[RPBE//r2SCAN+rVV10] α-cristobalite SiO2(101) with 4.9 single silanols per nm², reaction O-MoCl4* + H2O2 → O-MoCl3(OOH)* + HCl (co-reactant's ligand exchange; following O-H* + MoCl5 → O-MoCl4* + HCl; the grafted Mo is bonded to one O of the surface), 1.63 nm² cell (remark: r2SCAN+rVV10 missed its lab check on barriers; a lower path may exist; the saddle may be that of another motion): activation barrier (from the adsorbed state) = 0.72 eV, transition-state energy (relative to the separated reactants) = 0.50 eV
[rev-vdW-DF2//r2SCAN+rVV10] hydrogen-covered (111) surface of silicon, reaction GeH3SiH3(g) + H* → GeH3* + SiH4(g) (exchange with a surface group; the molecule's Ge atom gives one of its own H atoms to the leaving group, and takes the surface's) at a surface Si atom, 1.15 nm² cell (remark: not checked against measurements): activation barrier (from the adsorbed state) = 1.38 eV, transition-state energy (relative to the separated reactants) = 1.13 eV, reverse barrier (from the adsorbed products) = 1.64 eV, overall barrier (largest rise from any state to a later one, desorption included) = 1.38 eV
[RPBE//r2SCAN+rVV10] (2×1) Si0.5Ge0.5(100) with one hydrogen atom chemisorbed on each atom of the surface dimers, etch step (*Ge)(*Si)(*SiH)GeF + HF(g) + H2O(g) → (*Si)(*SiH)GeF2 + *GeH + H2O(g) (HF breaking the Ge-Ge back bond, with H2O as the proton's relay), at the Ge that starts bonded to F at 1.77, Si at 2.40, Si at 2.47 and Ge at 2.44 Å, whose 2.44 Å bond breaks, 1.22 nm² cell (remark: r2SCAN+rVV10 missed its lab check on barriers; one random arrangement of the alloy): activation barrier (from the adsorbed state) = 1.81 eV, transition-state energy (relative to the separated reactants) = 1.37 eV, reverse barrier (from the adsorbed products) = 0.83 eV
[HSE06-D3(BJ)//r2SCAN+rVV10] (2×1)-reconstructed Ge(100) with SH/H-capped dimers (one of each per dimer), every SH on the same side of the row, etch step (*Ge)2(*GeH)Ge(SH) + H2O(g) + H2O(g) → (*Ge)(*GeH)Ge(OH)(SH) + *GeH + H2O(g) (H2O breaking the Ge-Ge back bond, with a second H2O as the proton's relay), at a site where one Ge atom starts bonded to S at 2.26, Ge at 2.45, Ge at 2.46, Ge at 2.50 Å, 1.28 nm² cell (remark: r2SCAN+rVV10 missed its lab check on barriers): activation barrier (from the adsorbed state) = 2.27 eV, transition-state energy (relative to the separated reactants) = 1.35 eV, reverse barrier (from the adsorbed products) = 1.01 eV